When an O atom (bonded to 1 In and 2 Ga at 1.78 to 2.17 Å) in amorphous indium gallium zinc oxide with an atomic ratio of In:Ga:Zn = 1:4:1 (melt-quench model no. 7, without defects) is calculated with HSE06 on r2SCAN geometries (remark: such values missed their lab check; a learned potential made the glass), the ¹⁷O QCC (C_Q) is 5.20 MHz. When an O atom (bonded to 3 In; 3.58 Å from the defect) at an O vacancy (charge +2; the missing O was bonded to 3 In and 1 Zn; nearest metals Zn at 2.1 Å, In at 2.3 Å, In at 2.4 Å, In at 2.6 Å and Ga at 3.8 Å) in amorphous indium gallium zinc oxide with an atomic ratio of In:Ga:Zn = 3:1:1 is calculated with HSE06 on r2SCAN geometries (remark: such values missed their lab check; a learned potential made the glass), the ¹⁷O QCC (C_Q) is 5.70 MHz. We ran DFT (r2SCAN) on an O atom (bonded to 3 Ga; 3.82 Å from the defect) at an O vacancy (charge +2; the missing O was bonded to 1 In, 1 Ga and 1 Zn; nearest metals Zn at 2.3 Å, In at 2.4 Å, Ga at 2.6 Å, In at 3.0 Å and In at 3.2 Å) in amorphous In-Ga-Zn oxide (In:Ga:Zn = 2:3:1) (remark: such values missed their lab check; a learned potential made the glass; includes a lasting rearrangement of the glass) and found that its ¹⁷O QCC (C_Q) is 4.97 MHz and its electric field gradient asymmetry parameter is 0.60. We ran HSE06 on r2SCAN geometries on an O atom (bonded to 2 In and 1 Ga; 3.22 Å from the defect) at an O vacancy holding two H (charge +2; as one H on metal and a hydroxyl; the missing O was bonded to 1 In and 2 Zn; nearest metals Zn at 1.9 Å, Zn at 2.0 Å, In at 2.1 Å, In at 3.3 Å and Ga at 3.4 Å) in amorphous indium gallium zinc oxide with an atomic ratio of In:Ga:Zn = 3:1:2 (remark: such values missed their lab check; a learned potential made the glass) and found that its ¹⁷O QCC (C_Q) is 5.02 MHz. When an O atom (bonded to 3 In and 1 Zn at 2.02 to 2.25 Å) in amorphous In-Ga-Zn oxide (In:Ga:Zn = 4:1:1) (defect-free, quenched sample 5) is calculated with DFT (r2SCAN) (remark: such values missed their lab check; a learned potential made the glass), the ¹⁷O QCC (C_Q) is -1.63 MHz and the electric field gradient asymmetry parameter is 0.69. When an O atom (bonded to 3 In and 1 Ga; 3.74 Å from the defect) at an O vacancy holding two H (charge 0; as two H on metals; the missing O was bonded to 2 Ga and 1 Zn; nearest metals Zn at 1.7 Å, Ga at 1.9 Å, Ga at 2.1 Å, Ga at 3.1 Å and Zn at 3.3 Å) in amorphous In-Ga-Zn oxide (In:Ga:Zn = 1:2:1) is calculated with DFT (r2SCAN) (remark: such values missed their lab check; a learned potential made the glass), the ¹⁷O QCC (C_Q) is 1.64 MHz and the electric field gradient asymmetry parameter is 0.69. We ran DFT (r2SCAN) on an O atom (bonded to 3 Ga; 3.01 Å from the defect) at an O vacancy (charge 0; the missing O was bonded to 1 In and 2 Ga; nearest metals Ga at 1.5 Å, In at 1.6 Å, Ga at 2.6 Å, Ga at 3.3 Å and In at 3.4 Å) in amorphous indium gallium oxide with an atomic In:Ga ratio of 1:1 (remark: such values missed their lab check; a learned potential made the glass) and found that its ¹⁷O QCC (C_Q) is 6.29 MHz and its electric field gradient asymmetry parameter is 0.64. We ran LAK on r2SCAN geometries on an O atom (bonded to 1 Ga and 2 Zn; 2.96 Å from the defect) at an O vacancy with one H 2.2 Å away (charge -1; as H on metal; the missing O was bonded to 1 Ga and 3 Zn; the metals nearest to the vacant site are Zn at 1.5 Å, Zn at 1.9 Å, Zn at 2.1 Å, Ga at 2.3 Å and Ga at 3.4 Å) in amorphous gallium zinc oxide with an atomic Ga:Zn ratio of 1:1 (remark: such values missed their lab check; a learned potential made the glass; the structure isn't a minimum in HSE06; metals trap two of the electrons) and found that its ¹⁷O QCC (C_Q) is 4.47 MHz. We ran LAK on r2SCAN geometries on an O atom (bonded to 2 In, 1 Ga and 1 Zn; 3.47 Å from the defect) at an O vacancy with one H 2.7 Å away (charge -1; as H on metal; the missing O was bonded to 2 In and 1 Zn; the metals nearest to the vacant site are Zn at 1.7 Å, In at 1.7 Å, In at 2.3 Å, Zn at 3.2 Å and In at 3.3 Å) in low-density non-crystalline InGaZnO4 (mass density 5.53 g/cm³) (remark: such values missed their lab check; a learned potential made the glass; metals trap two of the electrons, and in HSE06 such forms are almost never as stable as charge +1) and found that its ¹⁷O QCC (C_Q) is -2.98 MHz. We ran DFT (r2SCAN) on an O atom (bonded to 4 Zn; 3.06 Å from the defect) at an O vacancy holding one H (charge +1; as H on metal; the missing O was bonded to 1 In and 3 Zn; nearest metals In at 2.0 Å, Zn at 2.1 Å, Zn at 2.3 Å, Zn at 3.1 Å and Zn at 3.2 Å) in amorphous indium zinc oxide with an atomic In:Zn ratio of 1:5 (remark: such values missed their lab check; a learned potential made the glass) and found that its ¹⁷O QCC (C_Q) is 1.75 MHz and its electric field gradient asymmetry parameter is 0.84. We ran LAK on r2SCAN geometries on an O atom (bonded to 2 In and 2 Zn; to 2 In and 3 Zn without the defect; 3.85 Å from the defect) at interstitial H (charge -1; as H on metal; nearest metals In at 1.8 Å, Zn at 2.6 Å, In at 3.1 Å, Zn at 3.1 Å and Zn at 3.1 Å) in amorphous indium zinc oxide with an atomic In:Zn ratio of 1:1 (remark: such values missed their lab check; a learned potential made the glass; usually not the lowest form at this charge) and found that its ¹⁷O QCC (C_Q) is 1.59 MHz. We ran DFT (r2SCAN) on an O atom (bonded to 1 In, 2 Ga and 1 Zn; to 1 In, 1 Ga and 1 Zn without the defect; 1.77 Å from the defect) at an O vacancy (charge +2; the missing O was bonded to 1 In and 2 Ga; nearest metals Ga at 1.7 Å, Ga at 2.2 Å, In at 2.3 Å, Zn at 3.1 Å and In at 3.3 Å) in amorphous In-Ga-Zn oxide (In:Ga:Zn = 2:1:1) (remark: such values missed their lab check; a learned potential made the glass; includes a lasting rearrangement of the glass) and found that its ¹⁷O QCC (C_Q) is 5.49 MHz and its electric field gradient asymmetry parameter is 0.30.